Simulation summary

compound & symmetry & case & theory & remark & result \\
\hline
β-Si3N4 & P63/m, No. 176 & (C_N–Ge_Si) defect complex, charge 0, spin 1/2, on the N site with 3 Si at a mean 1.73 Å, about Cs symmetry, nucleus: N with 2 Si at 1.72 Å and 1 Ge at 1.82 Å, 3.02 Å from the atom with the most spin, mean of 2 alike & r²SCAN on HSE06 geometries & - & e²Qq/h (¹⁴N) -2.67 MHz; atomic spin population (Voronoi partitioning) 0.010 electrons \\
Ir(111) surface with a 1/4 ML (2×2) oxygen overlayer in fcc hollow sites & - & O atom (bonded to C and Al, and to Ir of the surface) of intact adsorbed AlMe2(OiPr), coverage 0.98 per nm² & RPBE ΔSCF on r²SCAN+rVV10 geometries & its lab check passed, but had no case like this; at best metastable, as a reacted form is lower & O 1s XPS peak position on a Fermi-referenced binding-energy scale calibrated with one measured line 530.63 eV \\
amorphous InGaZnO4 & - & O atom (neighbours Ga at 1.89 Å (which has 4 O), Ga at 1.91 Å (5 O), Zn at 2.02 Å (4 O); 2.48 Å from the defect) at interstitial H (charge -1; as H on metal; nearest metals Zn at 1.6 Å, Ga at 1.7 Å, Zn at 3.0 Å, Zn at 3.2 Å and Ga at 3.3 Å) & LAK ΔSCF on r²SCAN geometries & not checked against measurements; a learned potential made the glass; usually not the lowest form at this charge; without the cell's charged background, about 0.2 eV higher per unit of positive charge & O 1s BE shift vs. mean O BE of the defect-free film -0.08 eV \\
non-crystalline In-Ga oxide of metal composition In:Ga = 3:1 & - & Ga atom (bonded to 4 O at 1.81 to 1.89 Å) (the lower in coupling of 2 such), defect-free, quenched sample 1 & DFT (r2SCAN) & such values missed their lab check; a learned potential made the glass & nuclear quadrupole coupling constant C_Q of ⁷¹Ga -20.0 MHz; quadrupolar asymmetry 0.44 \\
Cl solute at the Σ9(221)[1-10] STGB in fcc Rh & - & one solute atom per 0.87 nm² & DFT (PBEsol) & the same calculation in r2SCAN missed its lab check & solute binding energy at the most stable site relative to a substitutional site in bulk Rh, negative if bound -1.22 eV \\
magnesium oxide (MgO) & - & H_i defect, charge -1, Td symmetry, local vibrational mode: the only one, 3-fold degenerate & RPBE at r²SCAN's lattice & - & wave number within the harmonic approximation 1714 cm^-1 \\
a-In–Ga–Zn–O with cation ratio In:Ga:Zn = 2:1:2 & - & In atom (bonded to 5 O; 2.93 Å from the defect) at an O vacancy (charge 0; the missing O was bonded to 2 In and 2 Zn; nearest metals Zn at 1.8 Å, In at 1.9 Å, Zn at 2.2 Å, In at 2.5 Å and In at 2.9 Å) & LAK on r²SCAN geometries & such values missed their lab check, which had only other elements; a learned potential made the glass; it may ionize in a larger cell & nuclear quadrupole interaction constant C_Q(¹¹⁵In) 91 MHz \\
a single Mo adatom on Ru(0001) under 3% of biaxial tension & - & - & DFT (PBEsol) & the same calculation in r2SCAN+rVV10 missed its lab check on metal adatoms & ΔE_ads from the free atom (negative = exothermic) -6.334 eV \\